Calculated properties

1. PtPdZn2 in Pmmm, biaxial ε∥ = +2%, (001) plane: DFT (PBEsol) density of states at the Fermi level 0.205 states/eV per atom, mean Fermi velocity 10.88 10⁵ m/s, energy relative to the unstrained cell 9.944 meV/atom, mean in-plane stress, positive in tension 5.819 GPa
2. Sr2ZrRuO6 in P4/mmm, started as P4/mmm: DFT (PBE) density of states at the Fermi level 0.264 states/eV per atom, spin polarisation near the Fermi level -80.79 %, largest spin moment on one atom 1.097 μB
3. HfWAl in P-6m2: PW91 density of states at the Fermi level 0.414 states/eV per atom, mean Fermi velocity 6.053 10⁵ m/s
4. simple cubic germanium: DFT (PBE) density of states at the Fermi level 0.483 states/eV per atom, shear modulus (Hill average) 22.14 GPa, Young's modulus (Hill average) 59.68 GPa, elastic constant C11 146.4 GPa, elastic constant C12 24.78 GPa, elastic constant C44 9.46 GPa; vs experimental value: Ge (Fd-3m): shear modulus = 55.7 GPa (isotropic average), Young's modulus = 131.1 GPa (298 K)
5. Ge2InGaTe5 in P3m1, at 3 GPa: rVV10 density of states at the Fermi level 0.381 states/eV per atom
6. NbW in I4_1/amd: DFT (LDA) density of states at the Fermi level 0.646 states/eV per atom
7. 1T-iridium ditelluride: MS2 density of states at the Fermi level 0.563 states/eV per atom, mean Fermi velocity 6.210 10⁵ m/s
8. Mn2FeCo in P4/mmm, +2% uniaxial strain along [001]: DFT (LDA) density of states at the Fermi level 1.133 states/eV per atom, mean Fermi velocity 2.111 10⁵ m/s, spin polarisation near the Fermi level 73.28 %, largest spin moment on one atom 2.035 μB
9. SiSn in Fm-3m: DFT (PBEsol) density of states at the Fermi level 0.524 states/eV per atom, mean Fermi velocity 12.94 10⁵ m/s
10. lanthanum titanium trioxide (LaTiO3) in P3m1, with the lattice vectors of LaScO3: DFT (PBE) density of states at the Fermi level 0.495 states/eV per atom, spin polarisation near the Fermi level 99.56 %, largest spin moment on one atom 0.769 μB; vs experimental value: unstrained LaTiO3 (orthorhombic, Pnma): ordered moment = 0.46 μB (for Ti)
11. ZrTiSi4 in Amm2, uniaxial [010] strain of -0.5%: DFT (PBEsol) density of states at the Fermi level 0.195 states/eV per atom, energy relative to the unstrained cell 0.252 meV/atom, uniaxial stress, positive in tension -1.056 GPa
12. lanthanum hexaboride (LaB6) in Pm-3m: DFT (PBEsol) density of states at the Fermi level 0.132 states/eV per atom